Calculated properties

Cu₂HgO₄ (I4₁/a), V_Hg
functional: HSE06 hybrid DFT
remark: further charges may be stable
(+/2+) thermodynamic transition level above the valence band edge: 0.16 eV
(+/2+) thermodynamic transition level below the conduction band edge: 1.45 eV
(0/+) thermodynamic transition level above the valence band edge: 0.26 eV
(0/+) thermodynamic transition level below the conduction band edge: 1.35 eV
(2−/0) thermodynamic transition level above the valence band edge: 0.77 eV
(2−/0) thermodynamic transition level below the conduction band edge: 0.83 eV

antimonselite (antimony selenide), Er_Sb, Wyckoff 4c, x = 0.03, y = 0.25, z = 0.24
functional: r2SCAN+rVV10 with HSE06 band edges
remark: The perfect crystal gains by a distortion that a defect or a carrier set off in another calculation, so it is probably unstable at 0 K, and these numbers are for the undistorted form; 4f levels left out
(0/+) thermodynamic transition level above the valence band edge: 0.10 eV
(0/+) thermodynamic transition level below the conduction band edge: 0.78 eV

CdZn₃O₄ (Pmn2₁), V_O, Wyckoff position 2a (0, 0.8, 0.13)
functional: HSE06 hybrid DFT
remark: further charges may be stable
(0/2+) thermodynamic transition level above the valence band edge: 1.40 eV
(0/2+) thermodynamic transition level below the conduction band edge: 0.58 eV

Ba₂AsSe₃Br (Pnma), V_Br
functional: DD-RSH-CAM
remark: further charges may be stable
(−/+) thermodynamic transition level above the valence band edge: 2.43 eV
(−/+) thermodynamic transition level below the conduction band edge: 0.74 eV

PdGeO₄ (C2/m), Hᵢ
functional: HSE06 hybrid DFT
remark: further charges may be stable
(0/+) thermodynamic transition level above the valence band edge: 2.21 eV
(0/+) thermodynamic transition level below the conduction band edge: 0.90 eV

monoclinic hafnium oxide (P2₁/c), Auᵢ
functional: HSE06 hybrid DFT
remark: further charges may be stable
(2+/3+) thermodynamic transition level above the valence band edge: 2.04 eV
(2+/3+) thermodynamic transition level below the conduction band edge: 3.68 eV
(+/2+) thermodynamic transition level above the valence band edge: 2.11 eV
(+/2+) thermodynamic transition level below the conduction band edge: 3.61 eV
(−/+) thermodynamic transition level above the valence band edge: 3.86 eV
(−/+) thermodynamic transition level below the conduction band edge: 1.86 eV

aluminum nitride (AlN), Zr_Al-Hf_Al complex
functional: HSE06 hybrid DFT
remark: at or just beyond a band edge in HSE06
(2−/−) thermodynamic transition level above the valence band edge: 5.60 eV
(2−/−) thermodynamic transition level below the conduction band edge: 0.00 eV

HgCd₂Te₃ (Cmc2₁), Te_Hg
functional: r2SCAN+rVV10 with HSE06 band edges
(+/2+) thermodynamic transition level above the valence band edge: 0.03 eV
(+/2+) thermodynamic transition level below the conduction band edge: 1.03 eV
(0/+) thermodynamic transition level above the valence band edge: 0.25 eV
(0/+) thermodynamic transition level below the conduction band edge: 0.81 eV
(2−/0) thermodynamic transition level above the valence band edge: 1.04 eV
(2−/0) thermodynamic transition level below the conduction band edge: 0.02 eV

LiGeSe2 (P-1), As on Se's site, site 2i at 0.29 0.78 0.4
functional: r2SCAN with HSE06 band edges
remark: further charges may be stable
(−/0) thermodynamic transition level above the valence band edge: 0.91 eV
(−/0) thermodynamic transition level below the conduction band edge: 1.15 eV

4H-silicon carbide, Fᵢ-Ga_Si complex
functional: r2SCAN meta-GGA
(2−/0) thermodynamic transition level above the valence band edge: 0.93 eV

AgZn₂InTe₄ (I4̄2m), Hᵢ
functional: r2SCAN+rVV10 with HSE06 band edges
(−/+) thermodynamic transition level above the valence band edge: 0.86 eV
(−/+) thermodynamic transition level below the conduction band edge: 0.67 eV

Ba₃ZnPtO₆ (R3̄c), V_Zn
functional: DD-RSH-CAM
remark: further charges may be stable
(0/+) thermodynamic transition level above the valence band edge: 0.67 eV
(0/+) thermodynamic transition level below the conduction band edge: 4.87 eV
(−/0) thermodynamic transition level above the valence band edge: 1.42 eV
(−/0) thermodynamic transition level below the conduction band edge: 4.12 eV
(2−/−) thermodynamic transition level above the valence band edge: 1.75 eV
(2−/−) thermodynamic transition level below the conduction band edge: 3.79 eV

Bi2Te2O5(TeO3)2 (P21/c), Sn on Bi's site, site 4e at 0.14 0.12 0.08
functional: r2SCAN with HSE06 band edges
(−/+) thermodynamic transition level above the valence band edge: 2.21 eV
(−/+) thermodynamic transition level below the conduction band edge: 1.86 eV

ScSb₃Te₆ (R3̄m), V_Sc
functional: r2SCAN+rVV10 with HSE06 band edges
(3−/+) thermodynamic transition level above the valence band edge: 0.22 eV
(3−/+) thermodynamic transition level below the conduction band edge: 0.76 eV

calcium indium sulfide (CaIn₂S₄) (Cccm), F_S, Wyckoff position 8l (0.21, 0.93, 0)
functional: r2SCAN with HSE06 band edges
remark: further charges may be stable
(−/+) thermodynamic transition level above the valence band edge: 2.13 eV
(−/+) thermodynamic transition level below the conduction band edge: 0.98 eV

AgCu₂PS₄ (I4̄2m), As_S
functional: HSE06 hybrid DFT
(0/+) thermodynamic transition level above the valence band edge: 0.31 eV
(0/+) thermodynamic transition level below the conduction band edge: 2.23 eV
(−/0) thermodynamic transition level above the valence band edge: 1.10 eV
(−/0) thermodynamic transition level below the conduction band edge: 1.43 eV

zinc rhodium oxide (ZnRh₂O₄) (Fd3̄m), Cl_O
functional: HSE06 hybrid DFT
(0/+) thermodynamic transition level above the valence band edge: 2.27 eV
(0/+) thermodynamic transition level below the conduction band edge: 0.63 eV
(−/0) thermodynamic transition level above the valence band edge: 2.90 eV
(−/0) thermodynamic transition level below the conduction band edge: 0.00 eV

low quartz (silica), C_O-As_Si complex
functional: r2SCAN meta-GGA
remark: As_Si–C_O can rearrange into a lower defect
(−/0) thermodynamic transition level above the valence band edge: 4.32 eV

tin selenohypodiphosphate (Sn₂P₂Se₆) (P2₁/c), O_Se, reduced coordinates (0.1, 0.19, 0.94), position 4e
functional: r2SCAN+rVV10 with HSE06 band edges
(2−/0) thermodynamic transition level above the valence band edge: 1.42 eV
(2−/0) thermodynamic transition level below the conduction band edge: 0.29 eV

H-type lanthanum disilicate (P1̄), As_Si, 2i position, fractional coordinates 0.16, 0.81, 0.09
functional: r2SCAN with HSE06 band edges
(−/+) thermodynamic transition level above the valence band edge: 3.71 eV
(−/+) thermodynamic transition level below the conduction band edge: 3.13 eV
(3−/−) thermodynamic transition level above the valence band edge: 5.17 eV
(3−/−) thermodynamic transition level below the conduction band edge: 1.67 eV

Nd10S19 (P42/n), Br on S's site, site 2a at 0.25 0.25 0.25
functional: HSE06 hybrid DFT
remark: 4f levels left out
(0/+) thermodynamic transition level above the valence band edge: 1.17 eV
(0/+) thermodynamic transition level below the conduction band edge: 0.02 eV

LaY₇O₁₂ (C2/c), Yᵢ
functional: r2SCAN with HSE06 band edges
remark: further charges may be stable
(2+/3+) thermodynamic transition level above the valence band edge: 3.89 eV
(2+/3+) thermodynamic transition level below the conduction band edge: 1.68 eV
(+/2+) thermodynamic transition level above the valence band edge: 4.40 eV
(+/2+) thermodynamic transition level below the conduction band edge: 1.17 eV
(−/+) thermodynamic transition level above the valence band edge: 4.79 eV
(−/+) thermodynamic transition level below the conduction band edge: 0.78 eV

cubic silver oxide (Pn3̄m), Oᵢ
functional: HSE06 hybrid DFT
(0/+) thermodynamic transition level above the valence band edge: 0.03 eV
(0/+) thermodynamic transition level below the conduction band edge: 1.12 eV
(−/0) thermodynamic transition level above the valence band edge: 1.04 eV
(−/0) thermodynamic transition level below the conduction band edge: 0.11 eV

cinnabar (mercury sulfide) (P3₂21), Ag_Hg
functional: HSE06 hybrid DFT
(−/0) thermodynamic transition level above the valence band edge: 0.60 eV
(−/0) thermodynamic transition level below the conduction band edge: 1.70 eV

MgHg₂S₃ (Imm2), V_Mg
functional: HSE06 hybrid DFT
(2+/4+) thermodynamic transition level above the valence band edge: 0.62 eV
(2+/4+) thermodynamic transition level below the conduction band edge: 0.92 eV
(0/2+) thermodynamic transition level above the valence band edge: 0.93 eV
(0/2+) thermodynamic transition level below the conduction band edge: 0.61 eV
(2−/0) thermodynamic transition level above the valence band edge: 0.97 eV
(2−/0) thermodynamic transition level below the conduction band edge: 0.57 eV

zinc oxide (ZnO), V_Zn-Ga_Zn complex
functional: HSE06 hybrid DFT
(0/+) thermodynamic transition level above the valence band edge: 0.42 eV
(0/+) thermodynamic transition level below the conduction band edge: 2.11 eV
(−/0) thermodynamic transition level above the valence band edge: 0.78 eV
(−/0) thermodynamic transition level below the conduction band edge: 1.75 eV

half-Heusler HoPdBi, Sn_Bi
functional: HSE06 hybrid DFT
remark: 4f levels left out
(−/0) thermodynamic transition level above the valence band edge: 0.00 eV
(−/0) thermodynamic transition level below the conduction band edge: 0.14 eV

h-BN (P63/mmc), interstitial Si
functional: r2SCAN+rVV10 with HSE06 band edges
(2−/−) thermodynamic transition level above the valence band edge: 4.81 eV
(2−/−) thermodynamic transition level below the conduction band edge: 0.71 eV

Sr₄SeS₃ (C2/m), N_S, 4i position, fractional coordinates 0.25, 0, 0.75
functional: r2SCAN+rVV10 with HSE06 band edges
remark: further charges may be stable
(0/2+) thermodynamic transition level above the valence band edge: 0.58 eV
(0/2+) thermodynamic transition level below the conduction band edge: 2.69 eV
(−/0) thermodynamic transition level above the valence band edge: 1.62 eV
(−/0) thermodynamic transition level below the conduction band edge: 1.65 eV

Cu2Al2SeS3 (C2), Cr on Cu's site
functional: HSE06 hybrid DFT
(0/+) thermodynamic transition level above the valence band edge: 0.95 eV
(0/+) thermodynamic transition level below the conduction band edge: 1.90 eV
(−/0) thermodynamic transition level above the valence band edge: 2.83 eV
(−/0) thermodynamic transition level below the conduction band edge: 0.02 eV

Mg2CdO3 (P-3m1), Mg vacancy
functional: HSE06 hybrid DFT
(−/2+) thermodynamic transition level above the valence band edge: 0.79 eV
(−/2+) thermodynamic transition level below the conduction band edge: 2.86 eV
(2−/−) thermodynamic transition level above the valence band edge: 1.03 eV
(2−/−) thermodynamic transition level below the conduction band edge: 2.62 eV

kyawthuite (bismuth antimonate), V_O, at (0.1, 0.09, 0.96), Wyckoff 8f
functional: r2SCAN with HSE06 band edges
remark: further charges may be stable
(0/2+) thermodynamic transition level above the valence band edge: 2.43 eV
(0/2+) thermodynamic transition level below the conduction band edge: 1.86 eV
(−/0) thermodynamic transition level above the valence band edge: 3.79 eV
(−/0) thermodynamic transition level below the conduction band edge: 0.51 eV
(2−/−) thermodynamic transition level above the valence band edge: 3.81 eV
(2−/−) thermodynamic transition level below the conduction band edge: 0.48 eV